[r2SCAN+rVV10] vacuum-separated HfO2 (111) slab containing 5 cation layers and constructed from the monoclinic structure (space group P21/c), adsorbate density 3 HCl/49 Å² on each face (remark: not checked against measurements; sensitive to the arrangement of H): cation interlayer relaxation Δd_1,2 vs. bulk (counted from the higher-E_vac surface) = 0.6 %, cation interlayer relaxation Δd_2,3 vs. bulk (counted from the higher-E_vac surface) = 0.3 %, cation interlayer relaxation Δd_3,4 vs. bulk (counted from the higher-E_vac surface) = 0.0 %, cation interlayer relaxation Δd_4,5 vs. bulk (counted from the higher-E_vac surface) = 0.0 %
[r2SCAN+rVV10] Pca2_1 ZrO2 (100) slab in vacuum (2 cation layers), polar axis [001], H2O-covered surfaces (2 H2O/26 Å² each) (remark: not checked against measurements): percent change in the distance between cation planes 1 and 2 with respect to the bulk (counting inward from each surface and averaging the two) = 1.9 %
[r2SCAN+rVV10] vacuum-separated Hf0.5Zr0.5O2 (001) slab containing 6 cation layers and constructed from the monoclinic structure (space group P21/c), bare, with alternating planes of hafnium and zirconium (remark: this method missed its lab check): cation interlayer relaxation Δd_1,2 vs. bulk (counted from the higher-E_vac surface) = 1.6 %, cation interlayer relaxation Δd_2,3 vs. bulk (counted from the higher-E_vac surface) = 1.3 %, cation interlayer relaxation Δd_3,4 vs. bulk (counted from the higher-E_vac surface) = 1.0 %, cation interlayer relaxation Δd_4,5 vs. bulk (counted from the higher-E_vac surface) = 1.3 %, cation interlayer relaxation Δd_5,6 vs. bulk (counted from the higher-E_vac surface) = 1.6 %